First-principles data

Compound	Space group	Functional	Remark	Enthalpy of mixing ΔH_mix from the Fm-3m end members ScN and ScP [meV atom⁻¹]
Sc2PN	P4/mmm, No. 123	r2SCAN	doubtful: the cell and its end members may not have kept one structure	433.0